Calculated properties

- low-quartz SiO2 (0001) surface covered with geminal silanols at 9.7 OH groups per nm², etch step (*O)SiCl3 + HF(g) → *OH + SiCl3F(g) (HF breaking the last Si-O back bond; once the site has reacted with 1 HCl), simulation cell of 1.44 nm²: HSE06-D3(BJ)//r2SCAN+rVV10 (remark: r2SCAN+rVV10 missed its lab check on barriers; a higher saddle may lie on the way) activation barrier (from the adsorbed state) 1.44 eV, transition-state energy (relative to the separated reactants) 1.03 eV, reverse barrier (from the adsorbed products) 1.90 eV
- strained Si(001)-2x1:Cl (+1.5% in-plane, negative for compression), reaction H2(g) + Cl* → H* + HCl(g) (exchange with a surface group; the two bonds swap partners) at a surface Si atom, A = 2.44 nm² per surface cell: HSE06-D3(BJ)//r2SCAN+rVV10 (remark: not checked against measurements) activation barrier (from the adsorbed state) 1.93 eV, transition-state energy (relative to the separated reactants) 1.88 eV, reverse barrier (from the adsorbed products) 1.28 eV